Computed values

one-shot HSE06 on r²SCAN+rVV10 orbitals and geometries gives a vacuum-separated ZrO2 (010) slab containing 8 cation planes and constructed from the non-centrosymmetric orthorhombic structure (space group Pca2_1) (polar axis c, in-plane lattice relaxed, with areas as cut, bare) (remark: not checked against measurements; the k-mesh can miss a band edge) an energy from the valence band maximum to the vacuum level (average of both surfaces) of 8.17 eV, an Eea averaged over the two sides of 2.91 eV and a theoretical E_gap (counting any surface states) of 5.25 eV.

one-shot HSE06 on r²SCAN+rVV10 orbitals and geometries predicts that a freestanding (112)-oriented tetragonal HfO2 (P42/nmc) thin film with a thickness of 8 cation layers (indexed on a 3.6 × 3.6 × 5.2 Å cell, with 1 H2O taken up on each face per 36 Å² cell) (remark: this method missed its lab check; it may have no barrier to the lower form; sensitive to the arrangement of H; only metastable; the k-mesh can miss a band edge) has a bulk-based ionization potential (IP) of the surface with higher E_vac of 8.73 eV and a bulk-based ionization potential (IP) of the surface with lower E_vac of 8.54 eV.